First-principles data

1. β-Si3N4(0001) (NH2: 6.0/nm², NH: 6.0/nm²), reaction N-ZrCl2(NH2)* + NH3 → N-ZrCl(NH2)2* + HCl (co-reactant's ligand exchange; following N-H* + ZrCl4 → N-ZrCl3* + HCl and then N-ZrCl3* + NH3 → N-ZrCl2(NH2)* + HCl; the grafted Zr is bonded to one N and three NH2 of the surface), 1.50 nm² cell: r²SCAN+rVV10 new Zr-N bond length in the product 2.09 Å